Calculated properties

- LiCuSc2S4 in I-42m: GGA-PBEsol elastic constant C33 60.25 GPa, elastic constant C44 14.42 GPa, Poisson's ratio (Hill average) 0.403, longitudinal speed of sound in a polycrystal 5.028 km/s, transverse speed of sound in a polycrystal 2.030 km/s, elastic Debye temperature 247.4 K
- BGa3P3Sb in P3m1: GGA-PBEsol elastic constant C33 194.2 GPa, elastic constant C44 36.77 GPa, Poisson's ratio (Hill average) 0.305, Vickers hardness (empirical estimate) 5.417 GPa, longitudinal speed of sound in a polycrystal 5.272 km/s, transverse speed of sound in a polycrystal 2.795 km/s
- Ca2Pd3Al in R-3m: GGA-PBEsol elastic constant C33 175.1 GPa, elastic constant C44 24.79 GPa, Poisson's ratio (Hill average) 0.318, longitudinal speed of sound in a polycrystal 4.834 km/s, transverse speed of sound in a polycrystal 2.496 km/s, elastic Debye temperature 315.1 K
- Cu2HfAs2 in #164: GGA-PBEsol elastic constant C33 188.6 GPa, elastic constant C44 29.78 GPa, Poisson's ratio (Hill average) 0.351, longitudinal speed of sound in a polycrystal 4.468 km/s, transverse speed of sound in a polycrystal 2.141 km/s, elastic Debye temperature 281.3 K
- Ca2Pb3Bi2O2 in #115: GGA-PBEsol elastic constant C33 57.68 GPa, elastic constant C44 15.94 GPa, Poisson's ratio (Hill average) 0.339, longitudinal speed of sound in a polycrystal 3.088 km/s, transverse speed of sound in a polycrystal 1.526 km/s, elastic Debye temperature 173.0 K
- Zr6CSb in #148: GGA-PBEsol elastic constant C33 196.3 GPa, elastic constant C44 46.72 GPa, Poisson's ratio (Hill average) 0.300, longitudinal speed of sound in a polycrystal 5.065 km/s, transverse speed of sound in a polycrystal 2.705 km/s, elastic Debye temperature 330.1 K
- chalcopyrite-type BeSiP2: GGA-PBEsol elastic constant C33 170.9 GPa, elastic constant C44 85.90 GPa, Poisson's ratio (Hill average) 0.210, longitudinal speed of sound in a polycrystal 8.777 km/s, transverse speed of sound in a polycrystal 5.317 km/s, elastic Debye temperature 687.2 K
- ordered PtS0.5SeTe0.5 in #156: rVV10 elastic constant C33 41.93 GPa, elastic constant C44 12.32 GPa, Poisson's ratio (Hill average) 0.300
- TaMoRu3Ir3 in #187: GGA-PBEsol elastic constant C33 663.7 GPa, elastic constant C44 183.3 GPa, Poisson's ratio (Hill average) 0.260, longitudinal speed of sound in a polycrystal 5.969 km/s, transverse speed of sound in a polycrystal 3.400 km/s, elastic Debye temperature 464.4 K
- Ba4SiP in P4/mmm: GGA-PBEsol elastic constant C33 55.12 GPa, elastic constant C44 5.79 GPa, Drude plasma energy (mean over directions) 1.941 eV, Drude plasma energy (in the basal plane) 1.955 eV, Drude plasma energy (along c) 1.914 eV, resistivity times mean free path, ρλ (mean over directions) 35.50 10⁻¹⁶ Ω m²
- SrCdZn in #129: HSE elastic constant C33 43.17 GPa, elastic constant C44 20.31 GPa, Poisson's ratio (Hill average) 0.280, longitudinal speed of sound in a polycrystal 3.189 km/s, transverse speed of sound in a polycrystal 1.764 km/s, elastic Debye temperature 192.0 K
- Zr4RuRh in #123: GGA-PBEsol elastic constant C33 202.7 GPa, elastic constant C44 66.88 GPa, Drude plasma energy (mean over directions) 3.946 eV, Drude plasma energy (in the basal plane) 4.386 eV, Drude plasma energy (along c) 2.871 eV, resistivity times mean free path, ρλ (mean over directions) 13.01 10⁻¹⁶ Ω m²
- KTlHfF6 in #149: GGA-PBEsol elastic constant C33 15.52 GPa, elastic constant C44 6.69 GPa, Poisson's ratio (Hill average) 0.327, longitudinal speed of sound in a polycrystal 2.355 km/s, transverse speed of sound in a polycrystal 1.194 km/s, elastic Debye temperature 146.3 K
- HfSnTe4 in #156: HSE06+D3(BJ) elastic constant C33 44.05 GPa, elastic constant C44 12.32 GPa, Poisson's ratio (Hill average) 0.268
- FrBiF6 in #148: GGA-PBEsol elastic constant C33 22.44 GPa, elastic constant C44 2.85 GPa, Poisson's ratio (Hill average) 0.255, longitudinal speed of sound in a polycrystal 1.692 km/s, transverse speed of sound in a polycrystal 0.970 km/s, elastic Debye temperature 117.8 K
- ordered ZrW0.5Mo1.5N3 in #149: GGA-PBEsol elastic constant C33 765.3 GPa, elastic constant C44 262.1 GPa, Poisson's ratio (Hill average) 0.241, longitudinal speed of sound in a polycrystal 7.921 km/s, transverse speed of sound in a polycrystal 4.627 km/s, elastic Debye temperature 698.3 K
- BaSrPdZn in R3m: GGA-PBEsol elastic constant C33 24.31 GPa, elastic constant C44 5.76 GPa, Drude plasma energy (mean over directions) 2.881 eV, Drude plasma energy (in the basal plane) 2.951 eV, Drude plasma energy (along c) 2.734 eV, resistivity times mean free path, ρλ (mean over directions) 28.63 10⁻¹⁶ Ω m²
- Mg3Y2Sc in #123: GGA-PBEsol elastic constant C33 58.44 GPa, elastic constant C44 43.05 GPa, Drude plasma energy (mean over directions) 3.533 eV, Drude plasma energy (in the basal plane) 3.619 eV, Drude plasma energy (along c) 3.355 eV, resistivity times mean free path, ρλ (mean over directions) 12.29 10⁻¹⁶ Ω m²
- CaZnCuGe2 in #119: GGA-PBEsol elastic constant C33 162.5 GPa, elastic constant C44 45.20 GPa, Drude plasma energy (mean over directions) 4.868 eV, Drude plasma energy (in the basal plane) 5.184 eV, Drude plasma energy (along c) 4.164 eV, resistivity times mean free path, ρλ (mean over directions) 19.07 10⁻¹⁶ Ω m²
- Bi2O2Se in #139, pressurized to 10 GPa: GGA-PBEsol elastic constant C33 192.7 GPa, elastic constant C44 46.87 GPa, Poisson's ratio (Hill average) 0.318, longitudinal speed of sound in a polycrystal 4.453 km/s, transverse speed of sound in a polycrystal 2.300 km/s, elastic Debye temperature 300.4 K [experiment: Bi2O2Se (I4/mmm) at ambient pressure: Poisson's ratio 0.36, longitudinal speed of sound 3541 m/s, transverse speed of sound 1637 m/s]
- VMo7 in #123: GGA-PBEsol elastic constant C33 478.3 GPa, elastic constant C44 101.4 GPa, Poisson's ratio (Hill average) 0.304, longitudinal speed of sound in a polycrystal 6.592 km/s, transverse speed of sound in a polycrystal 3.496 km/s, elastic Debye temperature 471.4 K
- TiTa2CN2 in #164: GGA-PBEsol elastic constant C33 518.9 GPa, elastic constant C44 233.0 GPa, Drude plasma energy (mean over directions) 8.329 eV, Drude plasma energy (in the basal plane) 8.326 eV, Drude plasma energy (along c) 8.334 eV, resistivity times mean free path, ρλ (mean over directions) 6.061 10⁻¹⁶ Ω m²
- CsLaS2 in #194: r²SCAN elastic constant C33 66.51 GPa, elastic constant C44 19.02 GPa, Poisson's ratio (Hill average) 0.270, longitudinal speed of sound in a polycrystal 3.977 km/s, transverse speed of sound in a polycrystal 2.232 km/s, elastic Debye temperature 231.0 K
- HfSnSe2Te2 in P-3m1: rev-vdW-DF2 elastic constant C33 34.05 GPa, elastic constant C44 10.26 GPa, Poisson's ratio (Hill average) 0.261